DFT results

When vacancy-mediated cobalt diffusion in titanium monosilicide (Pnma, orthorhombic) (on the Ti site, paired with a V_Ti, axes b < c < a) is calculated with r²SCAN, the Bader charge of Co in the lowest-energy configuration is -0.05 e, the magnetic moment of Co in the lowest-energy state is 0.99 μB, the relaxation volume Ω$_{rel}$ of the lowest-energy state is -7.8 Å³ and the shortest Co-Si distance in the lowest-energy state is 2.44 Å.
When substitutional cobalt (Co$_\text{Cu}$) in copper (Fm$\bar{3}$m, cubic) (periodic simulation cell of 108 sites) is calculated with r²SCAN, the q$_{Bader}$(Co) is 0.20 e, the minimum Co-Cu distance is 2.53 Å, the displacement of Co from the ideal lattice site is 0.00 Å, the coordination number of Co is 12, the relaxation volume ΔV$_{rel}$ is 0.6 Å³ and the one-third of the trace of the elastic dipole tensor is 0.6 eV.